Computed values

Formula  Symmetry  System  Method  Remark  Workfunction [eV]  observed
Cd  I4/mmm  (001) surface, 13.0 Å film  LDA  -  4.17  Cd (P63/mmc): work function 4.13 eV
NbSSe  P6_3mc  2D sheet, 4-layer  rev-vdW-DF2  doubtful  6.15  -
Ti3CN2  P-3m1  (10-10) surface plane, t_film = 5.2 Å  r2SCAN  -  3.89  -
fcc cobalt metal  -  (001) surface plane, t_film = 15.8 Å  PBE  -  4.63  Co (fcc, Fm-3m): work function 5 eV
marcasite iron ditelluride  Pnnm  (001) surface plane, t_film = 5.8 Å  PBE  doubtful  4.67  -
PdPb2 intermetallic  I4/mcm  (101) surface plane, t_film = 9.1 Å  PBE  -  3.89  -
NiAs-type chromium(II) telluride  P6_3/mmc  (11-20) surface plane, t_film = 8.1 Å  r2SCAN  -  4.38  -
Pb3Sn intermetallic  P6_3/mmc  (0001) surface plane, t_film = 14.1 Å  PBE  -  3.68  -